First-principles data

YMg2Pd5 (#139) was studied in r2SCAN meta-GGA, where its colour CIELAB (L*) equals 76, its colour CIELAB (a*) equals 2, its colour CIELAB (b*) equals -4 and its colour CIELAB (C*) equals 5.

Sc2PdSi3 (#69) was studied in r2SCAN meta-GGA, where its colour CIELAB (L*) equals 77, its colour CIELAB (a*) equals -2, its colour CIELAB (b*) equals 4 and its colour CIELAB (C*) equals 4.

Within r2SCAN meta-GGA, Y2ZrNiCu2Al3 (#38) is found to have a colour CIELAB (L*) of 77, a colour CIELAB (a*) of 1, a colour CIELAB (b*) of 0.00 and a colour CIELAB (C*) of 1.

LaMg2GeN (Cmcm) was studied in r2SCAN meta-GGA, where its colour CIELAB (L*) equals 73, its colour CIELAB (a*) equals -1, its colour CIELAB (b*) equals 3 and its colour CIELAB (C*) equals 3.

Within r2SCAN meta-GGA, Cu5Ag (#47) is found to have a colour CIELAB (L*) of 86, a colour CIELAB (a*) of 1, a colour CIELAB (b*) of 8 and a colour CIELAB (C*) of 8.

Within r2SCAN meta-GGA, La3Cu2Sn4 (#12) is found to have a colour CIELAB (L*) of 73, a colour CIELAB (a*) of 2, a colour CIELAB (b*) of 0.00 and a colour CIELAB (C*) of 2.

Within r2SCAN meta-GGA, Mo4GaSiC2 (#187) is found to have a colour CIELAB (L*) of 80, a colour CIELAB (a*) of 2, a colour CIELAB (b*) of 11 and a colour CIELAB (C*) of 11.

CaPd2In (#194) was studied in r2SCAN meta-GGA, where its colour CIELAB (L*) equals 77, its colour CIELAB (a*) equals 3, its colour CIELAB (b*) equals 4 and its colour CIELAB (C*) equals 5.

FeCoPt (#194) was studied in r2SCAN meta-GGA, where its colour CIELAB (L*) equals 84, its colour CIELAB (a*) equals -2, its colour CIELAB (b*) equals 1 and its colour CIELAB (C*) equals 2.

HgIBr3 (#12) was studied in r²SCAN+rVV10, where its colour CIELAB (L*) equals 43, its colour CIELAB (a*) equals 3, its colour CIELAB (b*) equals -4 and its colour CIELAB (C*) equals 5.

Within r2SCAN meta-GGA, Sc8Te4Se3S (R-3m) is found to have a colour CIELAB (L*) of 64, a colour CIELAB (a*) of 5, a colour CIELAB (b*) of 15 and a colour CIELAB (C*) of 16.

Within r2SCAN meta-GGA, V4FeRh (P4/mmm) is found to have a colour CIELAB (L*) of 82, a colour CIELAB (a*) of 0.00, a colour CIELAB (b*) of 3 and a colour CIELAB (C*) of 3.

CuAu5 (P-62m) was studied in r2SCAN meta-GGA, where its colour CIELAB (L*) equals 83, its colour CIELAB (a*) equals 0.00, its colour CIELAB (b*) equals 8 and its colour CIELAB (C*) equals 8.

Within r2SCAN meta-GGA, Ru2Pt (#164) is found to have a colour CIELAB (L*) of 91, a colour CIELAB (a*) of 1, a colour CIELAB (b*) of 3 and a colour CIELAB (C*) of 3.

Within r2SCAN meta-GGA, Y6AsP2S3 (#12) is found to have a colour CIELAB (L*) of 43, a colour CIELAB (a*) of -11, a colour CIELAB (b*) of -20 and a colour CIELAB (C*) of 23.

CaPtZnGe2 (I-4m2) was studied in r2SCAN meta-GGA, where its colour CIELAB (L*) equals 71, its colour CIELAB (a*) equals 3, its colour CIELAB (b*) equals -7 and its colour CIELAB (C*) equals 8.

Within r2SCAN meta-GGA, Sr2ErReO6 (#225) is found to have a colour CIELAB (L*) of 39, a colour CIELAB (a*) of -1, a colour CIELAB (b*) of -6 and a colour CIELAB (C*) of 7.

Mg2Cu2Zn (#71) was studied in r2SCAN meta-GGA, where its colour CIELAB (L*) equals 88, its colour CIELAB (a*) equals 7, its colour CIELAB (b*) equals 1 and its colour CIELAB (C*) equals 7.

CrMnAs (#216) was studied in r2SCAN meta-GGA, where its colour CIELAB (L*) equals 68, its colour CIELAB (a*) equals -1, its colour CIELAB (b*) equals -2 and its colour CIELAB (C*) equals 3.

Within r2SCAN meta-GGA, MgNi2H3 (Cmce) is found to have a colour CIELAB (L*) of 59, a colour CIELAB (a*) of 0.00, a colour CIELAB (b*) of -10 and a colour CIELAB (C*) of 10.

Within r2SCAN meta-GGA, Ca2AuZn6 (#164) is found to have a colour CIELAB (L*) of 90, a colour CIELAB (a*) of 0.00, a colour CIELAB (b*) of 4 and a colour CIELAB (C*) of 4.

Within r2SCAN meta-GGA, TiMo3N4 (#221) is found to have a colour CIELAB (L*) of 90, a colour CIELAB (a*) of -1, a colour CIELAB (b*) of 5 and a colour CIELAB (C*) of 5.

Within r2SCAN meta-GGA, La2MgIr4Ge3 (P-4m2) is found to have a colour CIELAB (L*) of 75, a colour CIELAB (a*) of -4, a colour CIELAB (b*) of 0.00 and a colour CIELAB (C*) of 4.

YScIr (#189) was studied in r2SCAN meta-GGA, where its colour CIELAB (L*) equals 73, its colour CIELAB (a*) equals 6, its colour CIELAB (b*) equals -2 and its colour CIELAB (C*) equals 6.

La2RuPt3Ge4 (#115) was studied in r2SCAN meta-GGA, where its colour CIELAB (L*) equals 76, its colour CIELAB (a*) equals 1, its colour CIELAB (b*) equals 2 and its colour CIELAB (C*) equals 2.

Within r2SCAN meta-GGA, Ba3Zn2Ga3 (#12) is found to have a colour CIELAB (L*) of 77, a colour CIELAB (a*) of 1, a colour CIELAB (b*) of 13 and a colour CIELAB (C*) of 13.

Within r2SCAN meta-GGA, Y2Sc2Ge2O (#139) is found to have a colour CIELAB (L*) of 73, a colour CIELAB (a*) of -6, a colour CIELAB (b*) of 6 and a colour CIELAB (C*) of 9.

SbSe2 (#63) was studied in r²SCAN+rVV10, where its colour CIELAB (L*) equals 80, its colour CIELAB (a*) equals 0.00, its colour CIELAB (b*) equals -3 and its colour CIELAB (C*) equals 3.

LaPtInGa2 (#129) was studied in r2SCAN meta-GGA, where its colour CIELAB (L*) equals 81, its colour CIELAB (a*) equals 1, its colour CIELAB (b*) equals 4 and its colour CIELAB (C*) equals 4.

Within r2SCAN meta-GGA, Sr3Pt3Zn8 (#71) is found to have a colour CIELAB (L*) of 81, a colour CIELAB (a*) of 1, a colour CIELAB (b*) of 8 and a colour CIELAB (C*) of 8.

Within r2SCAN meta-GGA, TiRhGa2 (#63) is found to have a colour CIELAB (L*) of 76, a colour CIELAB (a*) of 4, a colour CIELAB (b*) of 2 and a colour CIELAB (C*) of 5.

Within r2SCAN meta-GGA, TaAu3 (#123) is found to have a colour CIELAB (L*) of 80, a colour CIELAB (a*) of 0.00, a colour CIELAB (b*) of 14 and a colour CIELAB (C*) of 14.